DFT results

At the DFT (PBE) level, Sr4PdPb [Pmn21] (-1.2% uniaxial strain along [010]) shows a volume of 37.1 Å³/atom.
At the DFT (PBE) level, Na3AgS2 [Ibam] shows a calculated smallest direct gap of 2.619 eV.
At the PET-MAD-S 1.6+D3(BJ) (machine-learned potential) level, ScInN2 [R-3m] (at 2 GPa) shows a volume of 11.7 Å³/atom.
According to PET-OMat-S (machine-learned potential), Ti₂ZrBa₃O₉ [P4mm, No. 99] (under uniaxial strain of +2.4% in the [100] direction) has an energy relative to the unstrained cell of 4.396 meV/atom and a uniaxial stress, positive in tension of 4.287 GPa.
According to rev-vdW-DF2, PbCu₃O₄ [Cm, No. 8] has an energy of formation of -0.71 eV/atom.
At the r2SCAN meta-GGA level, HfZrO4 [P-4m2] shows a volume of 11.1 Å³/atom.
According to PET-OMAD-S (machine-learned potential), MoTiN [P2₁/c, No. 14] has a volume of 11.9 Å³/atom.
According to DFT (PBEsol), NbBiPb₂O₆ [Pmm2, No. 25] has a calculated band gap of 1.38 eV.